{"compound": "tetragonal BiTeS2O", "space_group": "P4/nmm", "method": "GGA-PBEsol", "mean atomic volume [Å^3/atom]": 20.3}
{"compound": "tetragonal CoSn4", "space_group": "P4/nbm", "method": "PBEsol+DMFT", "largest screened d-shell local moment in the paramagnetic phase [μB]": 0.157, "largest instantaneous d-electron local moment [μB]": 1.368, "mass enhancement m*/m": 1.204}